Calculated properties

ωB97M-V/SMD//B3LYP-D4 with no outer waters and a literature proton hydration energy predicts that the 0/−1 couple [MoO2F(OH)(H2O)2]/[MoOF(OH)3(H2O)]⁻ in water (remark: this method missed its lab check; the method's mean absolute error on like measurements is 0.49 V) has a standard reduction potential vs SHE of 0.09 V. r²SCAN predicts that an Au interstitial in zincite (ZnO) (at the energy minimum of the migration path) (remark: a rival form or path lies close; not checked against measurements) has a lowest principal value of the elastic dipole (positive if it expands the crystal) (charge +1, Fermi level at the valence band top) of 19.0 eV, a middle principal value of the elastic dipole (positive if it expands the crystal) (charge +1, Fermi level at the valence band top) of 19.2 eV and a highest principal value of the elastic dipole (positive if it expands the crystal) (charge +1, Fermi level at the valence band top) of 24.4 eV. r²SCAN predicts that a substitutional Sc impurity at the Ga site complexed with a vacant N site in hexagonal GaN (ground-state configuration in each charge state) (remark: the spin is unsure; not checked against measurements) has a lowest principal value of the elastic dipole (positive if it expands the crystal) (charge -1, Fermi level at the valence band top) of -0.3 eV, a middle principal value of the elastic dipole (positive if it expands the crystal) (charge -1, Fermi level at the valence band top) of 4.7 eV and a highest principal value of the elastic dipole (positive if it expands the crystal) (charge -1, Fermi level at the valence band top) of 7.6 eV. rev-vdW-DF2 with HSE06 band edges gives a substitutional Ir impurity at the Al site in ordered Ga0.75Al0.25P in P-43m (chemically ordered alloy, elemental reservoirs (Δμi = 0 for all species)) (remark: a lower state may be missing; not checked against measurements) a formation energy with Fermi level in mid gap of 2.61 eV and a most stable charge with Fermi level in mid gap of 0.00 e. transition-state theory on rev-vdW-DF2//r2SCAN+rVV10 predicts that the etch step (*O)3SiCl + HCl(g) → (*O)2SiCl2 + *OH (HCl breaking the Si-O back bond) on α-cristobalite SiO2(101) with a surface chlorine density of 4.9 nm⁻² (1.63 nm² surface cell) (remark: r2SCAN+rVV10 missed its lab check on barriers) has a log10 of the rate of crossing the barrier in s⁻¹ (from the gas at 1 Torr, per free site, 25 °C) of -22.3, a log10 of the rate of crossing the barrier in s⁻¹ (from the gas at 1 Torr, per free site, 250 °C) of -11.9, a log10 of the rate of crossing the barrier in s⁻¹ (from the gas at 1 Torr, per free site, 600 °C) of -6.2, a log10 of the rate constant of crossing the barrier in s⁻¹ (from the adsorbed state, 25 °C) of -15.7 and a log10 of the rate constant of crossing the barrier in s⁻¹ (from the adsorbed state, 250 °C) of -4.3. r²SCAN gives a Si dangling bond (backed by three O) with Al in place of the Si near the interface of SiO2 on Si0.75Ge0.25(110) strained to Si (d_int = 4.3 Å (in a-SiO2, from interface #2)) (remark: one site in one model; shallow levels aren't counted) a stable charge across the gap of Si0.75Ge0.25 of 0.00 e. PBEsol ΔSCF on r2SCAN+rVV10 geometries gives a C atom (bonded to H, 2 C and Ru; one of 2 alike) of intact adsorbed tricarbonyl(1,3-cyclohexadiene)ruthenium on bare Cu(111) (coverage 1.14 per nm²) (remark: not checked against measurements; partly dissociated, with a bond stretched by over 18%; at best metastable, as a reacted form is lower) a core-level C 1s binding-energy shift (relative to C bonded to H, 2 C and Ru in gaseous Ru(chd)(CO)3, a mean over 2 such atoms, after adding the adsorbate-free surface's work function) of -1.40 eV. r²SCAN predicts that polar orthorhombic (Pca21) Hf0.5Zr0.5O2 with Si on 3.12% of the cation sites and uncompensated vacancies on 3.12% of the O sites (stress-free, one quasi-random Zr16Hf15SiO62 cell, uniform polarization reversal with the polar and spacer layers swapping roles) (remark: not checked against measurements) has an energy of the reversed state relative to the start, with the dopants left in place of 19.1 meV per formula unit and a spontaneous polarization (half the charge switched along c) of 50.3 μC/cm². LC-ωPBE gives Ge dangling bond back-bonded to two Ge and one O near the SiO2/Ge(001) interface (0.6 Å into the Ge from interface 1, total charge 0, reaction: Ge• + HF → Ge-F + H) (remark: one path at one site in one model; not checked against measurements) a reaction energy from separated reactants to separated products of 0.71 eV. PBEsol on HSE06 geometries gives Al on La's site next to N on O's site in hexagonal La2O3 in P-3m1 (charge 0, spin 1/2, on the O site with 6 La at a mean 2.73 Å, about Cs symmetry, nucleus: La with 6 O at 2.38 to 2.75 Å and 1 N at 2.70 Å, 2.7 Å from the atom with the most spin, mean of 2 alike) (remark: this charge is never the stable one) a net spin on the atom (in its Voronoi cell) of -0.002 electrons. r2SCAN+rVV10 predicts that the reaction In(CH3)3(g) → In(CH3)2* + CH3* (dissociative adsorption) at the two atoms of one dimer (bare Si and bare Si) on otherwise H-covered Si(001)-2×1 (2.36 nm² cell) has a length of the new In-Si bond in the product of 2.59 Å and a length of the new C-Si bond in the product of 1.89 Å. r²SCAN predicts that Ge interstitial migration in IrSi in Pnma (cell setting with b < a < c) has a Bader charge of Ge (in the lowest state) of 0.46 e, a magnetic moment of Ge (in the lowest state) of 0 μB, a relaxation volume (in the lowest state) of 17.2 Å³, a shortest Ge-Ir distance (in the lowest state) of 2.41 Å and a shortest Ge-Si distance (in the lowest state) of 2.42 Å. r²SCAN predicts that an O atom (bonded to 2 Ga and 1 Zn; 2.88 Å from the defect) at an O vacancy holding one H (charge +1; as H on metal; the missing O was bonded to 2 Ga and 1 Zn; nearest metals Ga at 1.7 Å, Zn at 2.0 Å, Ga at 2.5 Å, Zn at 2.9 Å and Ga at 3.1 Å) in a-Ga-Zn-O (cation ratio Ga:Zn = 2:1) (remark: such values missed their lab check; a learned potential made the glass; includes a lasting rearrangement of the glass) has a quadrupole coupling C_Q of ¹⁷O of 6.00 MHz and a field-gradient asymmetry η of 0.13. DD-r2SCAN predicts that a substitutional N impurity at the S site in 2H-MoS2 (overall spin moment 1 μB when the defect charge is 0, 0 μB when it is -1) (remark: such barriers missed their lab check, and real ones can be far lower) has a Marcus capture barrier (hole capture at charge -1) of 0.66 eV. HSE06 (partly with r2SCAN force constants) + T-matrix and Boltzmann transport predicts that H on Te's site in ZnTe in F-43m (charge +1, H relaxed off the site, like an interstitial beside a vacancy, no free-carrier scattering) (remark: the same calculation in r2SCAN missed its lab check on dopants that give free carriers; the defect's scattering is probably a little low) has a threshold defect concentration (lowering the lattice thermal conductivity at 300 K by 10%) of 4.2e+18 cm⁻³ and a threshold defect concentration (lowering the lattice thermal conductivity at 300 K by 50%) of 5.5e+19 cm⁻³. RPBE//rev-vdW-DF2 predicts that the reaction Cu(dmap)2* → Cu(CH3N(CH3)CH2C(CH3)O)(dmap)* + H* on Al-terminated θ-CuAl2(001) precovered with 16.4 H per nm² (1.83 nm² cell, dmap: 1-dimethylamino-2-propoxide) (remark: the saddle has no imaginary mode on a rigid slab; the surface itself rearranges; the layer rearranges into a higher form than its reference, and a lower one may exist; may include a further rebuilding of the surface; the clean surface was searched harder than the layer) has an energy of the transition state less that on the clean surface, both relative to the gas of 2.73 eV.